## clean In$_{0.5}$Ga$_{0.5}$As(110), recoil ejection of In from the surface, kick 50° from the outward normal at a random open azimuth to the In atom with 3 In-As bonds to the surface, 0.71 Å below the highest atom, 1.46 nm² cell at 0 K
r2SCAN molecular dynamics results
remark: not checked against measurements; may be off, as the trajectory didn't conserve energy well
outward kinetic energy left to the In once it has escaped (estimated after a recoil of 9.646 eV): 0.04 eV